DFT results

NiTe2V (space group #53) | HSE06 | calculated direct gap E_g^dir: 0.55 eV
MgICl (space group C2/m) | r2SCAN+rVV10 | average QTAIM atomic volume of Mg: 6.0 Å^3 | average QTAIM atomic volume of I: 47.4 Å^3 | average QTAIM atomic volume of Cl: 31.5 Å^3